r2SCAN+rVV10 gives a freestanding Hf0.5Zr0.5O2 membrane with (110) faces and 8 cation layers, derived from the monoclinic P21/c polymorph (Hf and Zr in alternate planes, at +1.5% biaxial strain, bare) (remark: not checked against measurements) a spacing between cation layers 7 and 8 (counted from the face with the higher vacuum level) of 1.223 Å.
r2SCAN+rVV10 gives a Pca2_1 HfO2 (101) slab in vacuum (8 cation layers) (polar axis c, with 2 × (OH⁻ added on the positive face and H⁺ added on the negative face) per 36 Å² cell) (remark: not checked against measurements) a spacing between cation layers 7 and 8 (counted from the polarization's positive face) of 1.689 Å.